Simulation summary

Crystal & System & Theory & Remark & I_IR per cell (E ⊥ surface) [km/mol] \\
\hline
hydroxylated α-cristobalite SiO2(101) (single silanols, 4.9 OH/nm²) & band of the bend of OH bonded to Si (mixed with the Si-O stretch of OH bonded to Si; motion of the slab's own bonds; the 3rd highest in wavenumber of 3 such; one mode per cell) at the reacting site after the step Hf-O-H* + ZnEt2 → Hf-O-ZnEt* + C2H6 (earlier: HfCl4 binds at O-H and loses Cl as HCl, then H2O replaces the grafted group's Cl with OH, releasing HCl (three times)), 1.6 nm² per periodic cell & r²SCAN+rVV10 & not checked against measurements; the product may have lower forms & 56 \\